Calculated properties

Compound & System & Method & Remark & Binding energy to the surface (negative if bound) [eV] \\
\hline
Ni(EtCp)2 adsorbed on bare Cu(111) & coverage 0.67 per nm², intact & vdW-DF2 & the same calculation in r2SCAN+rVV10 missed its lab check; at best metastable, as a reacted form is lower in r2SCAN+rVV10 & -0.77 \\
SiH4 on the GaN(0001) surface with three Cl atoms per four top-layer Ga & associative (non-dissociative) adsorption at 0.95 nm⁻² & rev-vdW-DF2//r²SCAN+rVV10 & not checked against measurements; the slab has an unscreened polarization field & -0.15 \\